{"formula": "hexagonal molybdenum phosphide", "sg": "P6̄m2", "case": "unsupported (112̄0) film with a thickness of 1.13 nm, made, thickness: 7 atomic layers, top-side adsorbate: ordered F at 5.6 atoms/nm², temperature: 300 K, transport direction: [0001]", "xc": "r²SCAN", "remark": "not checked against measurements; magnetic here, unlike the bulk, perhaps spuriously; functionals differ widely on its moments", "ballistic conductance per width [G₀/nm]": 7.41, "ballistic conductance per cross-sectional area [×10¹⁵ S/m²]": 0.507, "ratio to the bulk's ballistic conductance per area": 0.690, "ratio to the bulk's conductivity (at the same constant relaxation time)": 0.451, "share of the ballistic conductance in the majority spin channel [%]": 55, "ratio to the clean film's ballistic conductance (along the same crystal direction)": 1.10}